L12 VPd₃, (111) in-plane biaxial strain of +2.4%, no out-of-plane cell relaxation
functional: GGA-PBEsol
remark: not the ground state
N(E) within ~0.2 eV of E_F: 1.217 states/eV per atom
⟨v_F⟩: 2.135 10⁵ m/s
DOS spin polarization near E_F: 88.23 %
largest local spin magnetic moment μ_spin: 1.397 μB
elastic strain energy: 23.65 meV per atom
mean in-plane normal stress in the tension-positive convention: 10.35 GPa

Ca2Pd3Ga in R-3m
functional: r²SCAN
N(E) within ~0.2 eV of E_F: 0.397 states/eV per atom

ordered InZr₀.₅Ti₀.₅ in P4mm
functional: r2SCAN+rVV10
N(E) within ~0.2 eV of E_F: 0.822 states/eV per atom
⟨v_F⟩: 3.190 10⁵ m/s

Hf₂Nb₃N₄ in P3̄m1
functional: r²SCAN
N(E) within ~0.2 eV of E_F: 0.333 states/eV per atom